Calculated properties

Calculations on Cr2TiNb16VO14 [P4/mmm, tetragonal] with GGA-PBEsol yield a shear modulus of 109 GPa and a Young's modulus E of 285 GPa. With r²SCAN, we obtain for AgPt2S3 [R-3m] a ΔHf of -0.36 eV/atom. Calculations on Ti3RuGa2Ge3 [P1, triclinic] with r²SCAN yield a formation energy with respect to competing phases of 48 meV per atom and a DOS at EF of 0.35 per eV per atom. Calculations on AgFe5O8 [P4332, cubic] with r²SCAN linear response, Monte Carlo yield a Curie temperature from linear response of 899 K. With G0W0@HSE06, we obtain for CuMg4Ni3O8 [C2/m] (start: HSE06) an Eg (G0W0/HSE06) of 4.62 eV, a minimum direct quasiparticle gap within a single spin channel (G_0W_0, HSE06 starting point) of 4.86 eV, a CBM spin splitting ΔE_CBM (G₀W₀/HSE06) of 0.96 eV and an exchange splitting of the valence band maximum from G0W0 on top of HSE06 of 0.31 eV. Calculations on NdRu2O5 [Pnma, orthorhombic] with HSE yield a ΔHf of -1.82 eV/atom. Calculations on IrP2O5 [Cmcm, orthorhombic] with r²SCAN+rVV10 yield a mass per unit volume of 5.56 g cm⁻³, a formation energy with respect to competing phases of 424 meV per atom and a cohesion energy of 5.08 eV/atom. Calculations on TaIrGe [F-43m] with r²SCAN yield a mass per unit volume of 13.82 g cm⁻³, a formation energy with respect to competing phases of -194 meV per atom and a cohesion energy of 6.99 eV/atom. As measured, NaSbO3 (ilmenite, R-3) has a band gap of 3.6 eV. Calculations on NaSbO3 [Cmcm, orthorhombic] with r²SCAN yield a theoretical minimum direct energy gap of 2.72 eV. With r²SCAN, we obtain for MoMnGa8 [Pm-3m, cubic] a ΔHf of -0.16 eV/atom. Calculations on a (001)-oriented NaBaAlWO6 surface [P4/nmm, tetragonal] with r²SCAN yield a surface energy per unit area of 0.89 J/m². With r²SCAN, we obtain for Tl2Ca2O5 [Cmc21, orthorhombic] a bulk modulus of 108 GPa.